Compound	Symmetry	Case	Functional	Remark	Result
Al4PtRu	R-3m	Ru_Al⁰ center (4-fold site), 24-atom cell	DFT-PBEsol	-	electronic density of states near the Fermi level (within about 0.4 eV) 0.530 states/eV per atom
D019 Ti3In	P63/mmc	Zr substituting for Ti, 1 in 18	BEEF-vdW	-	electronic density of states near the Fermi level (within about 0.4 eV) 1.311 states/eV per atom
L12 NbRu3	Pm-3m	Zr substituting for Nb, 11.1% Zr	TASK	-	electronic density of states near the Fermi level (within about 0.4 eV) 1.018 states/eV per atom
Al4ZnNi2Ti	I4/mmm	Ta_Ti center, 1 in 4	vdW-DF3-opt1	-	electronic density of states near the Fermi level (within about 0.4 eV) 0.390 states/eV per atom
AlCo2Si2	P-3m1	vanadium-on-aluminum substitution, 1 in 6	r2SCAN+SOC	-	electronic density of states near the Fermi level (within about 0.4 eV) 0.294 states/eV per atom
Hf2Pd	Fd-3m	neutral Hf vacancy (6-fold site), 24-atom cell	TM	-	electronic density of states near the Fermi level (within about 0.4 eV) 1.128 states/eV per atom
LaInAl	Pnma	neutral In-on-La antisite, 24-atom cell	DFT-r2SCAN	-	electronic density of states near the Fermi level (within about 0.4 eV) 0.595 states/eV per atom
Mg3Pd12Ag	P4/mmm	neutral Mg vacancy (site 1 of 2), 32-atom cell	DFT-HSE06	-	electronic density of states near the Fermi level (within about 0.4 eV) 0.678 states/eV per atom
PdCoSr2N	P4/mmm	K_Sr center, 1 in 12	DFT-r2SCAN	-	electronic density of states near the Fermi level (within about 0.4 eV) 0.413 states/eV per atom
SnLaO	P4/nmm	-	TM	-	electronic density of states near the Fermi level (within about 0.4 eV) 0.259 states/eV per atom
MoZrPdSe6	Cm	v_Se⁰ center (site 1 of 6), 27-atom cell	r2SCAN+SOC	-	electronic density of states near the Fermi level (within about 0.4 eV) 0.285 states/eV per atom
TaMoS3Se	P1	-	r2SCAN+rVV10	-	electronic density of states near the Fermi level (within about 0.4 eV) 0.479 states/eV per atom
ReZr14Te12	I4/m	-	DFT-r2SCAN	-	electronic density of states near the Fermi level (within about 0.4 eV) 0.576 states/eV per atom
Hf2TiCu4Si4	C2/m	neutral Cu-on-Si antisite (next to 2 Cu, 4 Hf, 1 Si and 2 Ti), 33-atom cell	DFT-HSE06	-	electronic density of states near the Fermi level (within about 0.4 eV) 0.301 states/eV per atom
FeCa3N3	P6_3/m	v_N⁰ center, 28-atom cell	DFT-HSE06	-	electronic density of states near the Fermi level (within about 0.4 eV) 0.140 states/eV per atom; DOS spin polarization near EF -7.54 %; net spin magnetic moment per cell 0.317 μ_B; largest local spin magnetic moment μ_spin 2.866 μ_B
Fe3VZr2	R-3m	Mn_Fe center, 1 in 12	DFT-r2SCAN	doubtful	electronic density of states near the Fermi level (within about 0.4 eV) 0.795 states/eV per atom; DOS spin polarization near EF 5.27 %; net spin magnetic moment per cell 13.26 μ_B; largest local spin magnetic moment μ_spin 2.330 μ_B